DFT results

Crystal	Space group	System	Method	Remark	Result
Rh2TaMg	P4/mmm	(110) facet, d_slab = 4.3 Å	HSEsol+SOC	-	mean density of states in a window of roughly ±0.2 eV centred on E_F 0.557 states/eV per atom
Ge2Te2S	Cmc21	(100) facet, d_slab = 5.8 Å	PBEsol	-	calculated band gap 0.00 eV
CsH4AlO2F4	C2/c	-	HSE06	-	calculated largest energy gap near the Fermi level 8.547 eV; calculated occupied-unoccupied gap 8.547 eV
Au3Mn	P63/mmc	(0001) facet, d_slab = 9.4 Å	PBEsol	not the ground state	net spin moment 1.12 Bohr magnetons per atom
InPt2U2	P42/mnm	(100) facet, d_slab = 11.1 Å	PBEsol	doubtful: the cells may differ in a second way, such as a distortion that only some of them made, so their differences needn't come from the stated change	vacuum work function 3.33 eV
VTaMgO6	Cm	-	rSCAN	-	formation energy per atom -2.89 eV/atom
ZnPdLa3	C2/m	(110) facet, d_slab = 10.4 Å	r2SCAN	-	calculated band gap 0.00 eV
MoWZrS6	-	two-dimensional crystal	HSE06	-	electron affinity 5.83 eV